Computed values

* excess boron atom in a-Ti₃₇Al₂₇C₃₆, cell-averaged, highest barrier point of the easiest cell-spanning diffusion path: r²SCAN (remark: a learned potential made the glass) minimum B–host separation 2.07 Å, coordination number of B 4.3